First-principles data

formula; space group; system; functional; remark; electron affinity [eV]; measured
alpha-tin monosulfide; -; (010)-oriented surface, 8.0-Å-thick slab; HSEsol; -; 3.97; SnS (Pnma): electron affinity = 3.65 eV (single crystal, 300 K, XPS and IPES)
Ga3AlAs4; R3m; (11-20) surface, 6.0 Å film; r2SCAN meta-GGA; -; 4.87; -
In2GaSe3; P1; sheet, 2 layers; r2SCAN meta-GGA; -; 4.20; -
Mg1 S2; R-3m, no. 166; (11-20)-oriented surface, 4.0-Å-thick slab; DFT (PBE); -; 4.03; -
Hg3 S2 Te1; P3m1, no. 156; (11-20)-oriented surface, 8.5-Å-thick slab; DFT-LDA; -; 4.80; -
S1 Se1 W1; P-3m1, no. 164; free-standing 2D crystal, thickness of 3 layers; DFT-LDA; doubtful; 4.54; -
Al1 Ga1 In3 P5; Imm2, no. 44; (010)-oriented surface, 8.1-Å-thick slab; DFT (PBEsol); -; 4.17; -
Al4 As2 P1 Sb1; Cm, no. 8; (010)-oriented surface, 10.2-Å-thick slab; DFT (PBEsol); -; 4.64; -